DFT results

According to MACE-MPA-0 (machine-learned potential), Ba3SrSc2Nb2O12 in P4mm (remark: doubtful: the cell and its end members may not have kept one structure) has a ΔE_mix vs. P4/mmm Ba2ScNbO6 and P4/mmm Sr2ScNbO6 of -1.196 meV atom⁻¹.